Simulation summary

SnZrSe4 (C2/m); r²SCAN+rVV10; density: 5.474 g/cm3; average nearest-neighbor distance ⟨dNN⟩: 2.693 Å; lattice parameter a: 12.70 Å; lattice constant b: 3.797 Å; c lattice constant: 6.690 Å; conventional unit-cell parameter β: 98.72 degrees
CdZnSSe (R3m, no. 160), shear strain of +2.25% between the [11̄00] and [0001] directions; PET-MAD-S 1.6 (machine-learned potential); strain energy: 0.676 meV per atom; shearing stress (τ): 0.402 GPa
NpFe2Si2 (I4/mmm); DFT (PBEsol) (remark: doubtful); volume: 14.2 Å3/atom
TiIr₂Ga (I4/mmm, no. 139), ε_[001] = -3%, uniaxial; MS1; DOS within ~0.2 eV of EF: 0.239 states/eV per atom; mean carrier speed at the Fermi energy: 7.042 10⁵ m/s